Simulation summary

Task: estimate the r²SCAN+rVV10 result for KFe(CO)3(CN)3 (R-3).
Answer: electron effective mass for density of states calculations 20 m₀, NC (300 K) 2.3e+21 per cm³, energy separation between the two lowest conduction bands 0.00 eV, hole eff. mass 25 m₀, hole DOS effective mass 21 m₀ and effective density of states at the valence band edge at 300 K 2.5e+21 per cm³

Q: What does r²SCAN give for Sm-type Gd?
A: The ⟨V_Bader⟩(Gd) is 34.3 Å3.

Q: What does r²SCAN give for CeUSbN2 (I4mm)?
A: The density of states at the Fermi level is 0.055 per eV per atom.

Q: What does r²SCAN give for Cu2InSeS2 (Cc)?
A: The elastic tensor component C11 is 115 GPa, the elastic tensor component C12 is 57.1 GPa, the elastic tensor component C13 is 50.9 GPa, the elastic tensor component C22 is 111 GPa, the elastic tensor component C23 is 54.0 GPa and the elastic tensor component C33 is 116 GPa.